Simulation summary

## Ru_i in amorphous As2Se3, q = +2, midgap Fermi level, mean over the most stable site in each supercell
r2SCAN+rVV10 on r2SCAN geometries results
remark: not checked against measurements; a learned potential made the glass; the guest binds to a flaw of the glass in some cells
solution energy referenced to bulk Ru: 0.66 eV
formation energy with μ_Ru set to the energy of an isolated Ru atom: -6.01 eV

## monoclinic HfO2 [No. 14], Sc at the Hf position adjacent to C at the O position (ScHf–CO), charge +1, spin 1, on the O site with 3 Hf at a mean 2.08 Å, about C1 symmetry, nucleus: Hf with 7 O at 2.03 to 2.32 Å, 3.16 Å from the atom with the most spin
r2SCAN on HSE06 geometries results
remark: the ground state is unsure
spin density integrated over the atom's Voronoi cell: 0.022 electrons

## one adsorbed Pd atom on the bare (10-10) surface of AlN
r2SCAN+rVV10 results
nearest N neighbor distance at the minimum-energy binding site: 2.07 angstrom
height h at the preferred adsorption site, above the top atom of the clean surface: 1.66 angstrom
Bader charge in the ground-state adsorption site: -0.26 e
adatom local spin magnetic moment, magnitude, by Hirshfeld analysis at the energetically most favorable site: 0.00 μB

## a free-standing (100) film of 6 cation layers cut from polar orthorhombic (Pca21) ZrO2, polar axis c, 1×2 cell, bare, doped with 1 Be for Zr and 1 O vacancy per 51 Å² cell, dopants in the second cation layer
LDA on r2SCAN+rVV10 geometries results
remark: the same calculation in r2SCAN+rVV10 missed its lab check; the doped film is only metastable with the dopants in the middle; includes a rearrangement of a face with the dopants in the middle
Be segregation energy relative to the film center, negative when favorable: -0.917 eV per Be

## hydroxylated α-cristobalite SiO2(101) (single silanols, 4.9 OH/nm²), band of the O-H stretch of weakly hydrogen-bonded OH bonded to Si (the higher in wavenumber of 2 such; 2 modes per cell) at the reacting site before the step Ru(chd)(CO)3 → Ru(chd)(CO)2* + CO (chd = 1,3-cyclohexadiene), in-plane cell area of 1.6 nm²
r2SCAN+rVV10 results
mean bond distance of the stretching bonds: 0.964 angstrom
Cartesian spring constant between the bonded atoms along the internuclear axis: 48.9 eV/Å²
hydrogen-bonding distance r(H···O): 2.55 angstrom

## Bi dissolved interstitially in amorphous silicon nitride SiN:H with 20% H, in the -1 charge state, mean over the most stable site of each cell
r2SCAN meta-GGA results
remark: this method missed its lab check; the glass is a bond-switching model; the guest binds to a flaw of the glass in some cells
distance between Bi and the closest atom: 2.37 angstrom

## Si–O bond cleavage in Si(OSiH3)F2-OSiH3 (a cluster model of SiO2) by F⁻ in aqueous solution, extra explicit waters: 2, etchant: 1 M, mechanism: associative
ωB97M-V/C-PCM//B3LYP-D4 results
remark: this method missed its lab check
ΔG of the reactant complex vs. separated reactants (25 °C): 31.2 kJ/mol
Gibbs free energy of the first intermediate (adduct) relative to the separated reactants at 25 °C: -26.4 kJ/mol
ΔG(separated reactants → transition state 2) for forming the Si–O bond at 25 °C: -1.4 kJ/mol
ΔG(separated reactants → adduct Int2) at 25 °C: -3.0 kJ/mol
Gibbs free energy of TS3 (2 H transfers) relative to the separated reactants at 25 °C: 35.8 kJ/mol
Gibbs energy of the third reaction intermediate (adduct) minus the summed Gibbs energies of the individual reactants at 25 °C: 17.8 kJ/mol

## SiO2 on Si0.75Ge0.25(001) pseudomorphic to Si, Si dangling bond (backed by two Si and one Ge, a model of the Pb1 centre) with added S near the interface, distance from interface 1 into the Si0.75Ge0.25: 1.0 Å
HSE06 hybrid DFT results
remark: one site in one model; the site was built around H, so may be tight; a lower structure may be missing; the passivant also bonds to other atoms; its depth differs with its charge; not checked against measurements
binding energy with respect to atomic S (positive = exothermic binding), q = -1 → -1: 4.08 eV
E_bind(S) (isolated-atom reference, exothermic positive, EF = E_CBM of Si0.75Ge0.25): 4.08 eV

## Cu(hfac)(cod) adsorbed on Al-terminated θ-CuAl2(001) precovered with 3.8 CH3 per nm², 1.83 nm² cell, cod: 1,5-cyclooctadiene, hfac: hexafluoroacetylacetonate
r2SCAN+rVV10//rev-vdW-DF2 results
remark: the same calculation in rev-vdW-DF2 missed its lab check on clean surfaces; the surface itself rearranges; a bond is so stretched that an adsorbate may be little more than its pieces; an adsorbed state may be short-lived; it may split as it lands; the search may have missed a lower arrangement of the layer
E_ads (negative if bound): -3.71 eV

## TaN [No. 187], cleavage fracture on a (10-10) plane decorated with Pd_Ta substitutional defects, WC-type, 1/4 Pd per primitive surface cell (2.95 per nm²), neutral, cleavage plane between layers spaced 1.70 Å, one side N-terminated, the other Ta-terminated
r2SCAN meta-GGA results
remark: r2SCAN probably overstates the clean faces' magnetism
largest site magnetic moment with the two halves pulled rigidly apart by 1.4 Å: 0.54 μB
largest site magnetic moment with the two halves pulled rigidly apart by 2.2 Å: 0.61 μB
max. atomic magnetic moment (rigid cleavage, fully separated): 0.60 μB

## amorphous Ga-Zn oxide (Ga:Zn = 2:1), Zn atom (bonded to 5 O; to 4 O without the defect; 2.62 Å from the defect) (the higher in shift of 2 such) at interstitial H (charge +1; as a hydroxyl; nearest metals Ga at 2.3 Å, Zn at 2.6 Å, Zn at 2.6 Å, Ga at 3.0 Å and Zn at 3.3 Å)
r2SCAN meta-GGA results
remark: not checked against measurements; a learned potential made the glass; without the cell's charged background, about 0.2 eV higher per unit of positive charge; with the core hole its sign may differ
initial-state contribution to the Zn 1s binding energy shift from the average over Zn atoms in the defect-free film: 0.63 eV
initial-state Zn 1s core-level binding energy shift relative to the same atom in the defect-free structure: 0.09 eV

## gas-phase dissociative electron attachment e⁻ + FeCpCl → FeCp + Cl⁻
CCSD(T)//ωB97X-D3(BJ) results
remark: not checked against measurements; a ground state's spin is unsure
thermochemical onset at 0 K: 1.23 eV

## amorphous In-Ga mixed oxide with a molar In-to-Ga ratio of 1:2, O atom (bonded to 1 In and 2 Ga; to 1 In and 3 Ga without the defect; 2.11 Å from the defect) at an O vacancy (charge 0; the missing O was bonded to 3 Ga; nearest metals Ga at 1.6 Å, Ga at 2.0 Å, Ga at 2.1 Å, In at 3.3 Å and Ga at 3.4 Å)
r2SCAN meta-GGA results
remark: such values missed their lab check; a learned potential made the glass; includes a lasting rearrangement of the glass
oxygen-17 quadrupolar coupling C_Q: 2.57 MHz
asymmetry parameter η of the electric field gradient tensor: 0.55

## amorphous La2Si2O7, reaction Si-O + HBr → Si-Br + H-O of one molecule with one Si-O bond, at one 1.61 Å bond picked for a low transition state, with the attacked Si bonded to 4 O, and the leaving O to 1 Si and 2 La at angles of 97° and 113° to the bond
PBE0-D3(BJ) on r2SCAN+rVV10 geometries results
remark: a learned potential made the glass; the molecule splits at another bond first; the attacked bond doesn't fully break
theoretical supercell band gap at Γ in the product state: 6.34 eV

## reaction Zr(N(CH3)2)4* → Zr(CH3NCH2)(N(CH3)2)3* + H* on Al-terminated D023-ZrAl3(110)
rev-vdW-DF2 results
remark: this method puts whole depositions too far uphill
energy change of the surface reaction, each species adsorbed on its own: -0.27 eV

## regular Si-N bond near the interface of nitrided SiO2 on the polar faces of 4H-SiC, 0.3 Å into the amorphous SiO2 from interface 1, the Si face, (0001), of 4H-SiC against nitrided SiO2, total charge 0, reaction: Si-N + NH3 → Si-NH2 + H-N
r2SCAN+rVV10 results
remark: one path at one site in one model; more than one step, with one saddle converged; not checked against measurements
ΔE‡ (forward): 2.99 eV
reverse activation energy: 0.82 eV

## pristine β-Ga2O3(010), band of the rock of CH3 bonded to N (mixed with the antisymmetric deformation of CH3 bonded to N; the highest in wavenumber of 3 such; one mode per cell) at the reacting site after the step SiMe3(NMe2) → SiMe3* + NMe2*, in-plane cell area of 1.4 nm²
rev-vdW-DF2 results
remark: such values missed their lab check in r2SCAN+rVV10; the product may have lower forms
ν̃_harm: 1205 1/cm

## the reaction SiH2Cl2* → SiH2Cl* + Cl* on Si-terminated NbSi2(10-12) precovered with 6.5 Br per nm², 1.53 nm² cell
RPBE//rev-vdW-DF2 results
remark: the surface itself rearranges; an adsorbed state may be short-lived; the layer rearranges into a higher form than its reference, and a lower one may exist; only an estimate, as no saddle converged; the reactant is unbound in this method, so this means little
energy barrier for the surface reaction from the adsorbed initial state: 1.99 eV

## hexagonal La2O3, O interstitial adjacent to Ge at the La position (O_i–Ge_La), charge 0, spin 1/2, about C1 symmetry, nucleus: Ge with 4 O at 1.76 to 1.78 Å, part of the defect, 3.1 Å from the atom with the most spin
DD-PBE0 on HSE06 geometries results
remark: this charge is never the stable one
⁷³Ge NQCC (eQV_zz/h): -11.5 MHz
spin density integrated over the atom's Voronoi cell: -0.003 electrons

## cubic GaP, Cr at the Ga position (CrGa), charge 0, spin 3/2, about C3v symmetry, nucleus: P with 3 Ga at 2.35 Å and 1 Cr at 2.38 Å, 2.38 Å from the atom with the most spin
HSE06 hybrid DFT results
remark: the isotropic part lacks core polarization
weakest principal phosphorus-31 hyperfine coupling: -7.00 MHz
intermediate-magnitude principal value of the ³¹P hyperfine tensor: -12.1 MHz
largest-magnitude principal value of the ³¹P hyperfine tensor: -12.1 MHz

## zinc-blende SiC, Cr at the C position (CrC), +2 charge state with 2 unpaired electrons, Cr displaced to an interstitial-like position next to a vacancy
GGA-PBEsol results
remark: from a small supercell, whose images affect the defect strongly; the force constants are rough; sensitive to a small gap between the defect's levels
smallest eigenvalue of the on-site force-constant matrix of Cr: 18.2 eV/Å²
on-site IFC of Cr (intermediate axis): 26.5 eV/Å²
on-site spring constant k_max of chromium in the direction of greatest stiffness: 29.4 eV/Å²

## HfZrO4 [No. 7], O-site vacancy adjacent to Si at the Hf position (VO–SiHf), polar orthorhombic phase, Hf and Zr in alternate (001) planes, charge -1, spin 1/2, on the O site with 2 Hf and 1 Zr at a mean 2.11 Å, about C1 symmetry, nucleus: Zr with 7 O at 2.09 to 2.29 Å, 3.12 Å from the atom with the most spin
DD-PBE0 on HSE06 geometries results
remark: the isotropic part lacks core polarization
axial hyperfine parameter b of ⁹¹Zr (defined by A∥ = a + 2b): -4.07 MHz

## wurtzite CdS [P63mc], Bi on S's site
G0W0@r2SCAN + r2SCAN+rVV10 relaxation energies results
remark: spin-orbit coupling matters here, and is left out; not converged with the cell's size; not checked against measurements
ε(0/-1) − Ev: 1.68 eV

## hexagonal BN, interstitial H adjacent to O at the N position (H_i–O_N), defect charge 0, lattice constants taken from experiment
r2SCAN meta-GGA results
B Bader charge (one atom, 1.0 Å from the defect center): 2.14 e
mean Bader charge on 2 B atoms at 1.9 Å from the defect centre: 2.26 e
mean Bader charge on 2 N atoms at 2.2 Å from the defect centre: -2.21 e
mean Bader charge on 2 N atoms at 2.6 Å from the defect centre: -2.21 e
B Bader charge (one atom, 3.0 Å from the defect center): 2.22 e
mean Bader charge on 2 N atoms at 3.0 Å from the defect centre: -2.22 e

## zircon-type HfSiO4, Ni at the Hf position (NiHf), charge -2, spin 1, about C2v symmetry, nucleus: O with 1 Si at 1.61 Å, 1 Ni at 2.07 Å and 1 Hf at 2.18 Å, 2.07 Å from the atom with the most spin, mean of 2 alike
HSE06 hybrid DFT results
¹⁷O isotropic hyperfine coupling constant: -23.5 MHz
¹⁷O anisotropic hfi parameter (A∥ − a)/2: -3.24 MHz
¹⁷O quadrupole coupling constant: 3.16 MHz
ηQ: 0.73
spin density integrated over the atom's Voronoi cell: 0.028 electrons
s-orbital spin population in the atom's PAW sphere: 0.005 electrons

## reaction Ni(CH2CHCH2)2(g) + 3 [Al(CH3)2Cl]2(g) → NiAl(s) + 2 Al(CH2CHCH2)(CH3)2(g) + 3 Al(CH3)Cl2(g) + 5 CH3(g)
ωB97M-V with measured sublimation enthalpies and rev-vdW-DF2's formation energy of the solid results
remark: this method missed its lab check
298 K reaction enthalpy: 10.59 eV

## Ir(111) with one fcc-bound O atom per four top-layer Ir atoms (2×2 periodicity), N atom (in C4H12N2Si; bonded to 2 C and Si, and to Ir of the surface) of reacted SiH2(NMe2)2 (split into C4H12N2Si (on Ir and O), H (on O) and H (on Ir)), at a coverage of 0.98/nm²
PBEsol ΔSCF on r2SCAN+rVV10 geometries results
remark: not checked against measurements; other products may be lower
core-level N 1s binding-energy shift (relative to N bonded to 2 C and Si in gaseous SiH2(NMe2)2, after adding the adsorbate-free surface's work function): 0.59 eV

## monoclinic ZrO2, Hf at the Zr position adjacent to Cl at the O position (HfZr–ClO), charge 0, spin 1/2, on the O site with 3 Zr at a mean 2.09 Å, about C1 symmetry, nucleus: Zr with 7 O at 2.06 to 2.29 Å, 5.58 Å from the atom with the most spin
HSE06 hybrid DFT results
remark: hardly checked against measurements for such a metal; the orbital term is left out, and may be large; the isotropic part lacks core polarization
axial hyperfine parameter b of ⁹¹Zr (defined by A∥ = a + 2b): 0.30 MHz

## VN [No. 187], vacancy-assisted Mg migration, substitutional on the V site, paired with a V vacancy, chemical potentials limited by the elemental phases or spontaneous vacancy formation, competing compounds neglected
RPBE on r2SCAN geometries results
remark: the same calculation in r2SCAN missed its lab check; a structure wasn't relaxed in its final electronic state; diffusion in real samples may be far faster
activation energy of diffusion with equilibrium vacancies, V-rich: 5.91 eV
activation energy of diffusion with equilibrium vacancies, N-rich: 3.96 eV

## O vacancy near the interface of SiO2 on the polar faces of Al0.25Ga0.75N, 3.0 Å into the amorphous SiO2 from interface 1, the metal face, (0001), of Al0.25Ga0.75N against SiO2, total charge 0, reaction: Si-Si + H2O → Si-OH + H-Si
HSE06 + transition-state theory with a kT/h prefactor results
remark: one path at one site in one model; the molecule starts bonded to another atom; may include a change elsewhere in the stack; more than one step, with one saddle converged; not checked against measurements
log10 of the ZPE-corrected forward rate constant in s⁻¹ at 125 °C: -29.3
log10 of the ZPE-corrected forward rate constant in s⁻¹ at 400 °C: -11.8

## zinc-blende GaAs [No. 216], S at the As position adjacent to antisite Ga on the As sublattice (SAs–GaAs), charge -1, Cs symmetry, atom: the defect's S, with 4 Ga as neighbours
r2SCAN meta-GGA results
largest wavenumber from the one-atom partial Hessian (rest of the lattice frozen): 252 1/cm
single-atom vibrational frequency along the axis of intermediate stiffness with all other atoms frozen: 237 1/cm
lowest principal Einstein frequency of the atom with the rest of the lattice held fixed: 211 1/cm
largest wavenumber from the one-atom partial Hessian (rest of the 64-site supercell frozen, one k-point): 252 1/cm

## zinc-blende InP [F-43m], S on P's site next to a vacancy of In, charge 0, spin 1, about Cs symmetry, nucleus: S with 3 In at 2.54 to 2.55 Å, part of the defect, 4.33 Å from the atom with the most spin
HSE06 hybrid DFT results
remark: the ground state is unsure
CQ(³³S): 16.2 MHz
ηQ: 0.07
spin density integrated over the atom's Voronoi cell: 0.010 electrons
p-orbital spin population in the atom's PAW sphere: 0.005 electrons